DFT results

Q: What does HSE12 give for the (11-20) surface plane of CuRh3 in P-6m2 (d_slab = 5.3 Å)?
A: The computed energy gap is 0.00 eV.